- LaNiGa2 in Cmmm: r²SCAN heat of formation -0.67 eV/atom
- MgRh2Ge in I4/mmm: r²SCAN heat of formation -0.63 eV/atom
- V3AlN in Cmcm: r²SCAN heat of formation -0.73 eV/atom
- Ta5Te2S2 in C2/m: r²SCAN+rVV10 heat of formation -0.53 eV/atom
- antiperovskite La3InO in Pm-3m: r²SCAN heat of formation -1.60 eV/atom
- Th2N2S in P-3m1: HSE06 heat of formation -2.16 eV/atom
- AcPaO4 in I41/a: r²SCAN heat of formation -3.89 eV/atom
- Ba3Se2F2 in R-3m: r²SCAN+rVV10 heat of formation -3.15 eV/atom
- Sr2HfO4 in Pbca: r²SCAN heat of formation -3.45 eV/atom
- Ce4H(NH2)3N4 in Pm, non-spin-polarized: r²SCAN+rVV10 heat of formation -0.97 eV/atom
- ScHf5As6Se12 in P31m: r²SCAN heat of formation -1.16 eV/atom
- InHf3S6 in P-31m: r²SCAN heat of formation -1.59 eV/atom
- LiYCu2P2 in P-3m1: r²SCAN heat of formation -0.91 eV/atom
- ordered Cs0.5Li0.5YO2 in R-3m: r²SCAN heat of formation -2.96 eV/atom
- Lu2Cu2In in P4/mbm: r²SCAN heat of formation -0.43 eV/atom
- BaHfN2 in P4/nmm: r²SCAN+rVV10 heat of formation -1.64 eV/atom
- TaIrPd2 in R-3m: r²SCAN heat of formation -0.51 eV/atom
- BaThIr in Cmcm: r²SCAN+rVV10 heat of formation -0.54 eV/atom
- YBiO2Cl2 in P4mm: r²SCAN heat of formation -2.42 eV/atom
- β-thorium silicate: r²SCAN+rVV10 heat of formation -3.67 eV/atom [expt.: formation enthalpy -3.6462 eV/atom (huttonite, 298.15 K)]
- Sc4Ni2Ga16H in I4mm, no spin: r²SCAN heat of formation -0.43 eV/atom
- Co2NiGa3 in R3m: r²SCAN heat of formation -0.23 eV/atom
- Nb4FeP in P4/mcc: r²SCAN heat of formation -0.36 eV/atom
- HoRh2Ge2 in I4/mmm: r²SCAN heat of formation -0.95 eV/atom